Calculated properties

When the initial uptake of Mo(CO)6 after the inhibitor butyl(dimethylamino)dimethylsilane (100 Pa; a full layer wherever it stays) on clean W(110) vs. a-Si3N4, σ(NH2) = 4.3 nm⁻², σ(NH) = 4.3 nm⁻² (precursor partial pressure 10 Pa) is calculated with transition-state theory on optB88-vdW//r2SCAN+rVV10 (no better than guessing on published processes) (remark: r2SCAN+rVV10 missed its lab check on sticking probabilities; first steps on ideal surfaces, not a film's selectivity; one patch of a glass that a learned potential made; the slab has a lower form; this approach missed its lab check on selectivity; uptake on W(110) is rough), the lg of the substrate-to-substrate uptake rate ratio, W(110) divided by Si3N4, T = 150 °C is -10.5, the lg of the substrate-to-substrate uptake rate ratio, W(110) divided by Si3N4, T = 250 °C is -8.8 and the lg of the substrate-to-substrate uptake rate ratio, W(110) divided by Si3N4, T = 350 °C is -7.7.